Relaxed structures from a DFT study of these cases:
- an O vacancy with added 2 H near the interface of orthorhombic HfO2(100) on amorphous SiO2
- an O vacancy near the interface of orthorhombic HfO2(100) on amorphous SiO2

They can include metastable forms and reference structures, such as a clean host or a free molecule. Learned potentials proposed many of the starting structures, and made any amorphous part.

A periodic cell (H2Hf50O173Si37, charge +1, net moment 1 μB), relaxed in r2SCAN:
262
Lattice="11.2608 0 0 0.0512 11.2991 0 0 0 25.829" pbc="T T T"
O 9.638 7.979 0.004
O 11.157 10.232 0.031
O 6.701 1.081 0.136
O 2.864 6.018 0.163
O 4.927 7.647 0.212
O 9.268 1.904 0.301
O 0.333 6.763 0.324
O 7.231 8.843 0.271
O 4.848 4.134 0.426
O 2.446 10.919 0.389
Hf 2.409 1.841 0.938
Hf 9.075 4.112 0.947
Hf 1.085 4.955 0.943
Hf 3.542 9.29 1.074
Hf 11.249 8.58 1.178
Hf 6.803 10.692 1.246
Hf 4.615 5.876 1.273
Hf 10.428 0.614 1.431
Hf 5.88 2.788 1.351
Hf 8.194 7.38 1.4
O 4.226 1.588 1.787
O 10.868 3.68 1.839
O 8.754 10.698 1.752
O 6.553 6.177 1.868
O 1.85 8.419 1.888
O 0.954 1.088 2.449
O 7.678 3.316 2.417
O 2.025 3.39 2.437
O 5.327 10.051 2.402
O 8.862 5.584 2.572
O 4.156 7.881 2.64
O 9.895 7.901 2.55
O 6.475 1.011 2.718
O 3.232 5.563 2.658
O 11.001 10.19 2.671
O 0.727 6.101 2.943
O 5.301 3.97 3.045
O 7.484 8.613 3.009
O 3.025 10.667 3.033
O 9.771 1.611 3.121
Hf 4.606 0.507 3.597
Hf 0.273 2.834 3.604
Hf 7.034 5.091 3.633
Hf 2.42 7.293 3.598
Hf 9.238 9.661 3.698
Hf 7.923 1.809 4.007
Hf 3.428 4.05 4.005
Hf 10.271 6.277 4
Hf 5.633 8.555 3.957
Hf 1.267 10.835 3.969
O 3.49 1.946 4.474
O 10.309 4.215 4.517
O 5.8 6.49 4.474
O 1.248 8.743 4.5
O 8.061 11.048 4.537
O 0.514 1.281 5.019
O 9.529 8.076 5.045
O 5.043 10.313 5.03
O 7.277 3.553 5.051
O 2.738 5.796 5.099
O 1.678 3.523 5.218
O 8.437 5.805 5.197
O 3.917 8.044 5.238
O 10.668 10.339 5.245
O 6.139 1.294 5.295
O 4.652 4.233 5.727
O 0.168 6.504 5.724
O 6.908 8.787 5.703
O 2.447 11.033 5.734
O 9.124 2.016 5.76
Hf 0.068 8.595 6.236
Hf 2.321 1.781 6.271
Hf 9.075 4.073 6.267
Hf 4.558 6.316 6.254
Hf 6.82 10.86 6.263
Hf 10.333 0.63 6.581
Hf 1.358 5.101 6.622
Hf 8.088 7.396 6.572
Hf 3.628 9.625 6.599
Hf 5.842 2.86 6.651
O 6.407 6.19 7.093
O 1.899 8.508 7.134
O 4.127 1.722 7.239
O 10.898 3.947 7.164
O 8.638 10.782 7.167
O 0.836 1.121 7.578
O 9.867 7.93 7.635
O 7.617 3.433 7.7
O 3.141 5.623 7.652
O 5.378 10.194 7.669
O 8.771 5.662 7.823
O 4.267 7.931 7.838
O 10.994 10.16 7.799
O 6.544 1.142 7.916
O 1.989 3.358 7.912
O 0.763 6.222 8.332
O 7.504 8.501 8.345
O 9.752 1.752 8.417
O 5.255 3.95 8.42
O 3.071 10.744 8.389
Hf 2.494 7.363 8.824
Hf 9.177 9.7 8.835
Hf 0.188 2.876 8.917
Hf 6.932 5.216 8.871
Hf 4.783 0.575 8.97
Hf 1.219 10.781 9.101
Hf 10.185 6.413 9.164
Hf 7.914 1.935 9.297
Hf 3.431 3.969 9.306
Hf 5.679 8.728 9.275
O 5.699 6.602 9.668
O 1.233 8.709 9.676
O 10.332 4.366 9.858
O 3.539 1.913 10.021
O 8.345 11.258 9.992
O 0.637 1.212 10.075
O 2.734 5.759 10.195
O 9.589 8.151 10.236
O 10.671 10.337 10.329
O 7.278 3.708 10.377
O 8.396 5.962 10.375
O 6.162 1.435 10.534
O 3.803 8.12 10.507
O 4.791 10.409 10.512
O 1.598 3.488 10.599
O 4.646 4.278 11.028
O 0.113 6.625 11.008
O 6.933 8.918 10.961
O 9.103 2.218 11.148
O 2.132 10.758 11.129
Hf 4.473 6.344 11.37
Hf 0.122 8.713 11.382
Hf 2.148 1.523 11.47
Hf 9.003 4.268 11.478
Hf 9.904 0.413 11.636
Hf 6.739 10.914 11.553
Hf 1.216 5.21 11.774
Hf 8.196 7.531 11.812
Hf 5.909 3.033 12.036
Hf 3.584 9.575 12.02
O 6.366 6.32 12.129
H 1.9 8.397 12.239
O 10.809 3.979 12.504
O 0.262 1.457 12.588
O 8.436 11.012 12.585
O 2.973 5.84 12.734
O 9.872 8.155 12.827
O 10.994 10.27 12.916
O 3.406 0.793 12.965
O 6.058 1.244 13.022
O 8.754 5.787 12.964
O 4.601 7.736 13.075
O 5.215 10.296 13.133
O 1.891 3.235 13.224
O 7.441 3.782 13.194
Si 0.268 2.847 13.385
O 4.503 3.323 13.506
Si 6.071 7.2 13.533
O 7.282 8.218 13.533
Si 4.819 0.482 13.745
O 0.797 5.868 13.712
Si 10.277 9.243 13.973
Si 7.779 5.134 14.118
Si 2.285 6.088 14.238
O 2.589 9.861 14.154
H 2.287 10.782 14.208
Si 3.155 3.459 14.337
O 6.425 5.972 14.58
O 0.282 8.614 14.772
O 11.009 2.668 14.854
O 2.911 4.864 15.09
O 2.597 7.434 15.074
O 9.178 9.597 15.096
Si 1.807 8.82 15.202
O 4.772 0.676 15.368
O 2.842 2.312 15.442
O 8.662 4.974 15.456
O 0.431 0.277 15.944
Si 11.047 1.747 16.18
Si 4.104 1.827 16.339
O 9.482 7.344 16.405
O 5.028 3.168 16.482
O 9.502 1.511 16.586
Si 9.167 8.929 16.593
Si 9.384 5.755 16.692
O 1.775 9.461 16.685
O 10.785 4.995 17.001
Si 0.562 10.452 17.146
O 7.477 3.07 17.223
O 0.569 2.615 17.293
O 7.748 9.143 17.386
O 10.415 9.661 17.359
Si 6.029 3.591 17.688
O 3.685 1.382 17.842
Si 8.655 2.155 17.806
Si 11.049 3.8 18.084
O 6.091 5.163 18.094
O 8.627 5.562 18.088
O 0.923 11.277 18.483
O 7.982 0.96 18.642
O 9.691 3.084 18.648
Si 7.046 8.904 18.863
O 5.56 2.761 18.99
Si 7.323 5.803 18.976
O 5.433 9.048 19.146
Si 4.262 1.855 19.31
O 0.666 4.317 19.307
O 7.294 7.374 19.262
O 1.259 6.891 19.662
Si 8.4 0.092 19.936
O 7.771 9.933 19.876
Si 0.319 10.932 19.951
O 10.034 11.274 19.975
O 4.74 0.554 20.113
O 0.514 9.351 20.07
O 3.291 2.664 20.343
Si 1.153 5.424 20.346
O 7.459 5.055 20.392
O 3.058 8.73 20.38
Si 1.529 8.22 20.556
Si 4.667 8.779 20.577
O 2.624 5.097 20.895
O 0.97 0.467 21.119
O 7.97 0.897 21.241
O 5.077 4.357 21.161
O 5.17 7.425 21.313
Si 3.567 3.905 21.393
O 0.172 5.502 21.637
Si 4.691 0.182 21.695
Si 6.573 4.618 21.669
O 5.057 9.909 21.676
O 1.071 7.917 22.083
O 3.256 0.449 22.325
O 7.214 3.266 22.25
Si 7.233 1.672 22.413
Si 1.688 0.675 22.536
O 5.742 1.065 22.545
O 6.482 5.769 22.809
Si 0.442 6.597 22.808
Si 5.448 7.018 22.862
O 3.387 3.671 22.994
O 1.395 2.151 23.134
O 4.068 6.688 23.623
O 1.241 10.89 23.645
O 10.342 6.752 23.658
O 6.161 8.217 23.716
O 8.097 1.407 23.762
O 1.599 6.184 23.844
Si 2.526 2.855 24.105
Si 2.804 6.948 24.635
O 3.323 1.738 24.939
O 2.63 8.477 25.139
Si 10.137 6.429 25.246
Si 5.863 8.679 25.218
Si 1.146 11.07 25.231
Si 7.903 1.923 25.252
O 1.885 3.579 25.471
O 10.634 4.777 25.5
O 7.41 3.423 25.612
O 5.191 10.104 25.607
O 0.589 1.24 25.755
O 8.594 5.885 25.8

A periodic cell (H2Hf50O173Si37, charge +1, net moment 1 μB), relaxed in r2SCAN:
262
Lattice="11.2608 0 0 0.0512 11.2991 0 0 0 25.829" pbc="T T T"
O 9.63 7.983 0.005
O 11.151 10.234 0.026
O 6.693 1.084 0.139
O 2.859 6.018 0.171
O 4.921 7.646 0.217
O 9.257 1.912 0.312
O 0.322 6.764 0.332
O 7.222 8.844 0.274
O 4.836 4.134 0.432
O 2.437 10.918 0.388
Hf 2.401 1.842 0.937
Hf 9.065 4.118 0.948
Hf 1.075 4.952 0.933
Hf 3.532 9.286 1.069
Hf 11.24 8.584 1.177
Hf 6.793 10.693 1.245
Hf 4.608 5.876 1.279
Hf 10.42 0.614 1.429
Hf 5.871 2.789 1.355
Hf 8.187 7.383 1.401
O 4.216 1.589 1.789
O 10.858 3.687 1.841
O 8.745 10.699 1.75
O 6.545 6.177 1.873
O 1.84 8.421 1.891
O 7.668 3.32 2.423
O 2.015 3.396 2.433
O 5.319 10.056 2.407
O 0.943 1.091 2.452
O 8.854 5.587 2.575
O 4.146 7.886 2.646
O 9.887 7.903 2.551
O 6.463 1.016 2.721
O 3.228 5.569 2.671
O 10.992 10.191 2.67
O 0.721 6.102 2.953
O 7.474 8.611 3.013
O 3.014 10.669 3.037
O 9.762 1.611 3.123
O 5.29 3.972 3.051
Hf 4.592 0.511 3.596
Hf 0.26 2.838 3.601
Hf 7.024 5.093 3.634
Hf 2.407 7.296 3.6
Hf 9.229 9.662 3.698
Hf 7.914 1.809 4.007
Hf 3.414 4.053 4.007
Hf 10.262 6.278 4.002
Hf 5.622 8.557 3.959
Hf 1.256 10.834 3.971
O 3.472 1.95 4.471
O 10.291 4.214 4.519
O 5.789 6.492 4.482
O 1.236 8.742 4.504
O 8.047 11.047 4.529
O 0.501 1.284 5.025
O 9.517 8.075 5.045
O 5.032 10.318 5.037
O 7.263 3.555 5.056
O 2.725 5.803 5.113
O 1.661 3.531 5.217
O 8.422 5.805 5.2
O 10.657 10.338 5.244
O 6.133 1.297 5.302
O 3.912 8.051 5.251
O 4.637 4.241 5.731
O 0.152 6.502 5.734
O 6.896 8.788 5.706
O 2.435 11.032 5.738
O 9.111 2.013 5.766
Hf 0.06 8.596 6.243
Hf 2.292 1.788 6.263
Hf 9.062 4.07 6.268
Hf 4.544 6.319 6.256
Hf 6.808 10.857 6.261
Hf 10.321 0.625 6.585
Hf 5.83 2.869 6.645
Hf 1.348 5.106 6.635
Hf 8.073 7.393 6.569
Hf 3.63 9.636 6.61
O 6.386 6.194 7.109
O 1.897 8.517 7.138
O 4.101 1.727 7.207
O 10.884 3.943 7.17
O 8.627 10.78 7.152
O 0.824 1.125 7.597
O 9.844 7.926 7.629
O 7.603 3.424 7.707
O 3.135 5.632 7.677
O 5.397 10.2 7.692
O 8.745 5.654 7.819
O 10.989 10.158 7.795
O 6.489 1.151 7.934
O 1.977 3.369 7.918
O 4.253 7.942 7.858
O 0.753 6.233 8.339
O 9.735 1.718 8.429
O 5.237 3.941 8.428
O 7.482 8.502 8.353
O 3.064 10.769 8.381
Hf 2.479 7.387 8.847
Hf 9.162 9.702 8.831
Hf 4.72 0.633 8.943
Hf 0.176 2.868 8.922
Hf 6.913 5.205 8.884
Hf 1.206 10.79 9.115
Hf 10.162 6.391 9.153
Hf 7.892 1.913 9.302
Hf 3.411 4.027 9.318
Hf 5.666 8.672 9.289
O 5.659 6.593 9.682
O 1.219 8.726 9.679
O 10.299 4.338 9.837
O 8.154 11.183 9.902
O 3.514 1.943 9.983
O 0.609 1.219 10.119
O 2.71 5.803 10.228
O 9.571 8.139 10.223
O 10.621 10.364 10.307
O 7.268 3.697 10.38
O 8.378 5.948 10.372
O 5.032 10.427 10.352
O 6.146 1.445 10.573
O 1.596 3.505 10.603
O 3.816 8.177 10.553
O 4.618 4.293 11.048
O 0.059 6.568 11.002
O 6.946 8.921 10.965
O 9.094 2.175 11.128
O 2.214 10.813 11.067
Hf 4.434 6.381 11.425
Hf 0.041 8.655 11.365
Hf 2.172 1.542 11.487
Hf 8.994 4.246 11.473
Hf 6.783 10.941 11.627
Hf 10.011 0.433 11.661
Hf 1.191 5.192 11.812
Hf 8.175 7.516 11.832
Hf 5.905 3.035 12.043
O 6.353 6.298 12.141
Hf 3.567 9.675 12.136
H 1.851 8.277 12.275
O 10.803 3.923 12.485
O 0.305 1.44 12.644
O 8.502 11.022 12.554
O 2.911 5.885 12.766
H 1.166 7.862 12.753
O 3.533 0.792 12.857
O 9.816 8.16 12.853
O 11.016 10.232 12.875
O 8.765 5.762 12.954
O 6.142 1.259 13.075
O 4.611 7.706 13.128
O 5.313 10.31 13.129
O 1.911 3.219 13.227
O 7.46 3.763 13.185
Si 0.284 2.846 13.423
O 4.514 3.302 13.517
Si 6.074 7.161 13.565
O 7.276 8.19 13.552
Si 4.877 0.491 13.758
O 0.768 5.716 13.793
O 2.659 9.692 13.925
Si 10.317 9.235 13.982
Si 7.808 5.105 14.121
Si 2.247 6.046 14.31
Si 3.17 3.433 14.355
O 6.452 5.929 14.595
O 0.318 8.653 14.797
O 11.004 2.693 14.883
O 2.945 4.831 15.112
O 2.529 7.374 15.148
Si 1.903 8.872 15.081
O 9.212 9.61 15.1
O 4.795 0.672 15.373
O 2.842 2.274 15.436
O 8.706 4.95 15.446
O 0.394 0.297 15.943
Si 11.023 1.752 16.202
Si 4.1 1.806 16.347
O 9.502 7.336 16.381
O 5.006 3.163 16.486
O 9.471 1.539 16.597
Si 9.235 8.929 16.595
O 1.901 9.554 16.562
Si 9.403 5.754 16.685
O 10.797 4.999 17.027
Si 0.649 10.442 17.09
O 7.454 3.091 17.23
O 0.549 2.604 17.326
O 10.517 9.616 17.342
O 7.824 9.153 17.409
Si 6.003 3.606 17.69
O 3.682 1.368 17.849
Si 8.631 2.179 17.82
Si 11.039 3.8 18.109
O 6.07 5.179 18.094
O 8.61 5.57 18.062
O 1.021 11.22 18.461
O 7.953 0.992 18.669
O 9.667 3.106 18.665
Si 7.092 8.915 18.873
O 5.537 2.776 18.993
Si 7.317 5.811 18.964
O 5.474 9.063 19.153
Si 4.254 1.853 19.314
O 0.662 4.309 19.331
O 7.312 7.379 19.271
O 1.264 6.89 19.668
O 10.027 0.016 19.872
Si 8.44 0.107 19.928
O 7.816 9.943 19.891
Si 0.357 10.925 19.91
O 4.744 0.555 20.113
O 0.505 9.345 20.101
O 3.281 2.658 20.351
O 7.453 5.054 20.377
Si 1.156 5.425 20.355
O 3.071 8.733 20.36
Si 1.542 8.222 20.557
Si 4.681 8.782 20.566
O 2.627 5.097 20.905
O 0.99 0.458 21.1
O 5.078 4.345 21.168
O 8.056 0.885 21.267
O 5.17 7.424 21.31
Si 3.565 3.9 21.396
O 0.173 5.507 21.646
Si 4.703 0.18 21.693
Si 6.578 4.612 21.658
O 5.059 9.906 21.677
O 1.109 7.909 22.093
O 7.233 3.26 22.229
O 3.273 0.457 22.335
Si 7.267 1.666 22.403
Si 1.698 0.67 22.521
O 5.779 1.052 22.524
O 6.484 5.763 22.8
Si 0.451 6.601 22.813
Si 5.447 7.011 22.856
O 3.386 3.668 22.999
O 1.396 2.143 23.126
O 4.068 6.682 23.625
O 1.245 10.891 23.638
O 10.349 6.767 23.66
O 6.158 8.208 23.719
O 8.105 1.417 23.771
O 1.595 6.174 23.86
Si 2.52 2.85 24.1
Si 2.805 6.942 24.637
O 3.316 1.738 24.944
O 2.628 8.471 25.142
Si 10.131 6.434 25.245
Si 5.856 8.676 25.217
Si 1.141 11.072 25.223
Si 7.896 1.929 25.258
O 1.874 3.577 25.466
O 10.623 4.779 25.497
O 7.399 3.427 25.619
O 5.184 10.101 25.608
O 0.581 1.24 25.753
O 8.586 5.89 25.8

A periodic cell (H2Hf50O173Si37, charge +2), relaxed in r2SCAN:
262
Lattice="11.2608 0 0 0.0512 11.2991 0 0 0 25.829" pbc="T T T"
O 9.622 7.988 0.002
O 11.148 10.241 0.024
O 6.69 1.088 0.136
O 2.851 6.022 0.172
O 4.913 7.654 0.22
O 9.253 1.916 0.319
O 0.31 6.763 0.334
O 7.215 8.846 0.278
O 4.828 4.134 0.438
O 2.433 10.921 0.388
Hf 2.402 1.844 0.927
Hf 9.06 4.121 0.941
Hf 1.068 4.949 0.909
Hf 3.525 9.286 1.058
Hf 11.234 8.588 1.169
Hf 6.787 10.697 1.239
Hf 4.602 5.88 1.271
Hf 10.42 0.614 1.422
Hf 5.871 2.789 1.35
Hf 8.183 7.386 1.398
O 4.213 1.591 1.792
O 10.853 3.697 1.842
O 8.742 10.697 1.753
O 6.537 6.18 1.876
O 1.831 8.427 1.898
O 7.665 3.327 2.424
O 2.014 3.402 2.431
O 5.32 10.064 2.413
O 0.938 1.097 2.454
O 9.883 7.909 2.549
O 8.848 5.591 2.579
O 6.465 1.023 2.717
O 3.237 5.578 2.678
O 4.138 7.899 2.655
O 10.992 10.193 2.672
O 0.72 6.109 2.962
O 7.469 8.606 3.022
O 3.011 10.677 3.048
O 9.761 1.615 3.126
O 5.288 3.965 3.06
Hf 4.59 0.517 3.589
Hf 0.259 2.843 3.59
Hf 7.015 5.096 3.627
Hf 2.397 7.299 3.593
Hf 9.221 9.666 3.689
Hf 7.914 1.814 3.997
Hf 3.409 4.056 3.999
Hf 10.258 6.282 3.994
Hf 5.616 8.562 3.958
Hf 1.254 10.839 3.969
O 3.466 1.952 4.478
O 10.289 4.218 4.524
O 5.784 6.496 4.492
O 1.243 8.747 4.526
O 8.037 11.052 4.528
O 0.5 1.289 5.032
O 9.514 8.079 5.046
O 5.024 10.324 5.044
O 7.263 3.558 5.059
O 2.719 5.808 5.118
O 1.655 3.538 5.219
O 8.414 5.809 5.204
O 10.649 10.343 5.246
O 6.12 1.306 5.295
O 3.911 8.055 5.278
O 4.63 4.247 5.737
O 0.143 6.506 5.743
O 6.892 8.796 5.713
O 9.109 2.016 5.771
O 2.427 11.035 5.755
Hf 0.052 8.6 6.238
Hf 6.795 10.866 6.244
Hf 2.293 1.794 6.257
Hf 9.062 4.071 6.257
Hf 4.537 6.316 6.252
Hf 10.329 0.633 6.574
Hf 5.83 2.876 6.633
Hf 1.344 5.11 6.627
Hf 8.066 7.392 6.554
Hf 3.624 9.641 6.617
O 6.373 6.212 7.125
O 8.622 10.792 7.139
O 4.099 1.736 7.22
O 10.879 3.95 7.183
O 1.875 8.541 7.189
O 0.826 1.13 7.61
O 9.825 7.933 7.635
O 7.598 3.434 7.71
O 3.125 5.646 7.686
O 5.393 10.211 7.702
O 8.732 5.656 7.82
O 10.992 10.158 7.799
O 6.49 1.161 7.923
O 1.976 3.375 7.919
O 4.232 7.961 7.904
O 0.744 6.249 8.347
O 9.736 1.715 8.439
O 5.234 3.952 8.429
O 7.463 8.517 8.358
O 3.067 10.78 8.4
Hf 9.134 9.723 8.788
Hf 4.724 0.646 8.935
Hf 0.179 2.864 8.916
Hf 6.9 5.214 8.883
Hf 2.463 7.387 8.857
Hf 10.146 6.374 9.14
Hf 1.215 10.795 9.113
Hf 7.886 1.929 9.284
Hf 3.411 4.029 9.312
Hf 5.671 8.681 9.291
O 5.649 6.616 9.703
O 10.303 4.34 9.842
O 1.234 8.732 9.783
O 8.124 11.184 9.883
O 3.516 1.943 9.996
O 0.611 1.205 10.138
O 2.705 5.803 10.236
O 9.518 8.148 10.219
O 10.585 10.378 10.276
O 7.272 3.704 10.38
O 8.37 5.949 10.377
O 5.032 10.438 10.376
O 6.145 1.46 10.561
O 1.593 3.494 10.596
O 3.761 8.191 10.65
O 4.621 4.3 11.044
O 0.036 6.578 11.002
O 6.927 8.923 10.994
O 9.092 2.177 11.128
O 2.232 10.803 11.087
Hf 11.159 8.691 11.294
Hf 4.442 6.379 11.444
Hf 2.185 1.53 11.494
Hf 8.995 4.251 11.479
Hf 6.823 10.964 11.608
Hf 10.031 0.467 11.651
Hf 1.193 5.184 11.774
Hf 8.142 7.499 11.847
Hf 5.915 3.048 12.03
Hf 3.692 9.734 12.129
O 6.354 6.279 12.164
O 10.816 3.923 12.485
H 1.578 8.098 12.508
O 8.537 11.018 12.541
O 0.312 1.428 12.663
O 2.925 5.854 12.764
H 1.074 7.606 12.809
O 9.829 8.129 12.85
O 11.015 10.199 12.832
O 3.576 0.744 12.851
O 8.768 5.754 12.961
O 6.186 1.272 13.06
O 1.914 3.211 13.22
O 7.472 3.755 13.184
O 4.628 7.697 13.16
O 5.372 10.324 13.155
Si 0.288 2.844 13.428
O 4.511 3.276 13.508
Si 6.081 7.135 13.602
O 7.288 8.16 13.58
O 0.771 5.806 13.738
Si 4.934 0.521 13.77
O 2.608 9.567 13.776
Si 10.314 9.226 13.972
Si 7.824 5.085 14.136
Si 2.258 6.031 14.303
Si 3.171 3.411 14.353
O 6.46 5.896 14.616
O 0.329 8.609 14.738
O 11.012 2.713 14.888
Si 1.905 8.841 15.04
O 2.91 4.802 15.111
O 2.547 7.355 15.149
O 9.227 9.607 15.094
O 4.837 0.693 15.377
O 2.853 2.245 15.426
O 8.732 4.936 15.449
O 0.388 0.309 15.926
Si 11.017 1.762 16.206
Si 4.114 1.815 16.356
O 9.516 7.33 16.365
O 4.996 3.186 16.488
O 1.93 9.59 16.475
O 9.464 1.55 16.589
Si 9.255 8.922 16.596
Si 9.418 5.751 16.692
O 10.814 5.002 17.034
Si 0.675 10.451 17.062
O 7.447 3.098 17.22
O 0.55 2.599 17.333
O 10.562 9.596 17.309
O 7.854 9.155 17.416
Si 6.002 3.622 17.694
O 3.693 1.367 17.849
Si 8.624 2.189 17.817
Si 11.044 3.799 18.118
O 6.077 5.194 18.1
O 8.616 5.575 18.061
O 1.063 11.197 18.441
O 7.951 1.003 18.668
O 9.664 3.115 18.66
Si 7.113 8.921 18.883
O 5.539 2.784 18.99
Si 7.328 5.819 18.972
O 5.493 9.062 19.152
Si 4.262 1.854 19.317
O 0.668 4.299 19.34
O 7.338 7.386 19.282
O 1.268 6.884 19.665
O 10.051 0.028 19.816
Si 8.464 0.119 19.92
O 7.835 9.956 19.893
Si 0.378 10.92 19.889
O 4.753 0.554 20.109
O 0.509 9.34 20.09
O 3.077 8.729 20.346
O 3.286 2.657 20.352
O 7.461 5.056 20.381
Si 1.161 5.423 20.359
Si 1.548 8.218 20.55
Si 4.688 8.777 20.56
O 2.632 5.098 20.91
O 1.008 0.447 21.085
O 5.086 4.34 21.166
O 8.106 0.897 21.267
O 5.171 7.418 21.308
Si 3.573 3.9 21.395
O 0.174 5.508 21.646
Si 4.717 0.175 21.689
Si 6.584 4.61 21.661
O 5.061 9.899 21.673
O 1.117 7.909 22.088
O 7.242 3.259 22.231
O 3.289 0.46 22.336
Si 7.291 1.664 22.395
Si 1.71 0.665 22.509
O 5.807 1.038 22.509
O 6.481 5.759 22.806
Si 0.449 6.606 22.808
Si 5.446 7.009 22.854
O 3.395 3.669 22.999
O 1.403 2.138 23.116
O 4.065 6.687 23.628
O 1.252 10.892 23.633
O 10.346 6.775 23.657
O 6.155 8.207 23.721
O 8.117 1.416 23.773
O 1.586 6.177 23.865
Si 2.523 2.847 24.089
Si 2.799 6.943 24.633
O 3.318 1.741 24.945
O 2.618 8.472 25.147
Si 10.123 6.439 25.237
Si 5.852 8.678 25.214
Si 1.139 11.076 25.215
Si 7.895 1.931 25.254
O 1.871 3.576 25.455
O 10.614 4.779 25.486
O 7.396 3.429 25.62
O 5.179 10.104 25.609
O 0.58 1.243 25.752
O 8.58 5.894 25.802
